Calculated properties

Within r²SCANh, Ba3CdTa2O9 [P-3m1] is found to have a net spin moment of 0.00 μ_B/atom.

Nb2CS MAX phase [P63/mmc] was studied in PBE, where its net spin moment equals 0.00 μ_B/atom.

Within r²SCAN+rVV10, RbCr2HTe2 [P4/mmm] is found to have a net spin moment of 0.00 μ_B/atom.

Within PBE, rhombohedral La2OS [R-3m, rhombohedral] is found to have a net spin moment of 0.00 μ_B/atom.

LiAlSe2 [Pna21] was studied in r²SCANh, where its net spin moment equals 0.00 μ_B/atom.

Within PBE, orthorhombic BeP2O6 [I212121, orthorhombic] is found to have a net spin moment of 0.00 μ_B/atom.

Within r2SCAN, monoclinic Ra5SbSe4 [C2/m, monoclinic] is found to have a net spin moment of 0.00 μ_B/atom.

Within r²SCAN+U, monoclinic TaFePb2O6 [C2/m, monoclinic] is found to have a net spin moment of 0.00 μ_B/atom.

Within r²SCAN+rVV10, monoclinic AlPt2NaO6 [C2/m, monoclinic] is found to have a net spin moment of 0.00 μ_B/atom.

Within r2SCAN, orthorhombic Tb3Ca2GeSi2 [Cmcm, orthorhombic] (remark: 4f moments left out) is found to have a net spin moment of 0.11 μ_B/atom.

Within r2SCAN, NaZr2(AsO4)3 [R-3c] is found to have a net spin moment of 0.00 μ_B/atom.

triclinic Sn2TlCsTe6 [P1, triclinic] was studied in r2SCAN, where its net spin moment equals 0.00 μ_B/atom.

hexagonal Al2Mg3Y3Li [P-62m, hexagonal] was studied in PBE, where its net spin moment equals 0.00 μ_B/atom.

Within r2SCAN, tetragonal TaSrRbO4 [P4/nmm, tetragonal] is found to have a net spin moment of 0.00 μ_B/atom.

orthorhombic Ga3RuY2 [Cmcm, orthorhombic] was studied in r2SCAN, where its net spin moment equals 0.00 μ_B/atom.

cubic LiAsF6 [Fm-3m, cubic] was studied in r2SCAN, where its net spin moment equals 0.00 μ_B/atom.